Calculated properties

formula; symmetry; theory; result
CoFe7; Fm-3m; r²SCAN+rVV10; net spin moment 2.67 μB per atom
MgVIr4Ga2; P4/mmm, No. 123; GGA-PBEsol; "calculated density 14.76 g/cc; average nearest-neighbor distance 2.608 angstrom; cell parameter a 4.279 angstrom; c lattice constant 6.046 angstrom; mean distance between the iridium site and the 14 closest atoms 2.793 angstrom"